First-principles data

Within r²SCAN, the 121Sb Mössbauer spectrum of Mn7SbO8(AsO4) (Imma) is found to have an isomer shift at Sb nuclei (InSb standard) of 7.50 mm/s, a quadrupole coupling eQV_zz at the Sb site of 0.98 mm/s, a Sb-site Vzz of -2.24 ×10²¹ V/m² and a (Vxx − Vyy)/Vzz at the Sb site of 0.67.

LiMn2O4 (C2/m) was studied in r2SCAN+U, where its energy above hull (E_hull) equals 3 meV per atom and its D_calc equals 4.26 g/cm3. Experiment gives LiMn2O4 (spinel, Fd-3m) a density of 4.2 g/cm³ (theoretical (X-ray) density).

Within r2SCAN+rVV10, Rb2TlTaS4 (#82) is found to have a mean atoms-in-molecules (AIM) basin volume for Rb of 30.8 Å³, a mean atoms-in-molecules (AIM) basin volume for Tl of 35.6 Å³, a mean atoms-in-molecules (AIM) basin volume for Ta of 14.9 Å³ and a mean atoms-in-molecules (AIM) basin volume for S of 38.4 Å³.

Mo4Mn3 (#191) was studied in r²SCAN, where its molybdenum 4d occupation number per atom equals 5.3, its centre of gravity of the occupied Mo 4d states with respect to the Fermi energy equals -2.51 eV, its manganese 3d occupation number per atom equals 5.7 and its centre of gravity of the occupied Mn 3d states with respect to the Fermi energy equals -2.79 eV.

Within r²SCAN, Ag4Au7Zn (P-1) is found to have a Zn-site Vzz of -6.42 ×10²¹ V/m², a (Vxx − Vyy)/Vzz at the Zn site of 0.44, an abs(CQ) for Zn of 18.9 MHz and a highest zero-field quadrupole resonance frequency of the Zn nuclei of 5.49 MHz.

α-SnO was studied in r2SCAN+rVV10, where its Im ε_inter at ħω = 3 eV equals 10 and its Im ε_inter at ħω = 5 eV equals 9.5.

CaAgIn (#189) was studied in r²SCAN, where its g(EF) equals 0.53 per eV per atom.

Within r²SCAN, La2Au4GeBi (#164) is found to have a bismuth 6p density of states at the Fermi energy per eV per bismuth atom of 0.46.

UTcS3 (#62) was studied in r²SCAN, where its Tc-site Vzz equals -3.87 ×10²¹ V/m², its (Vxx − Vyy)/Vzz at the Tc site equals 0.78, its abs(CQ) for Tc equals 12.1 MHz and its highest zero-field quadrupole resonance frequency of the Tc nuclei equals 1.91 MHz.

BaIr2Al5 (#71) was studied in r²SCAN, where its Ba-site Vzz equals -8.05 ×10²¹ V/m², its (Vxx − Vyy)/Vzz at the Ba site equals 0.94, its abs(CQ) for Ba equals 45.9 MHz and its highest zero-field quadrupole resonance frequency of the Ba nuclei equals 26.1 MHz.

Within r²SCAN, SrRhAl4Si2 (#123) is found to have a mean atoms-in-molecules (AIM) basin volume for Sr of 17.8 Å³, a mean atoms-in-molecules (AIM) basin volume for Rh of 37.1 Å³, a mean atoms-in-molecules (AIM) basin volume for Al of 8.4 Å³ and a mean atoms-in-molecules (AIM) basin volume for Si of 29.2 Å³.

Within r2SCAN+rVV10, In3SnBi2 (#15) is found to have an ε′(633 nm) of -24 and an absorptive part ε2 of the complex permittivity for 633 nm light of 33.